First-principles data

According to r2SCAN, Cl GB diffusion, Σ5 (001) twist boundary in fcc Rh (remark: this method missed its lab check) has an E_m of the substitutional Cl–Rh vacancy pair along [310] of 1.62 eV and an E_m of the substitutional Cl–Rh vacancy pair along [-130] of 1.64 eV.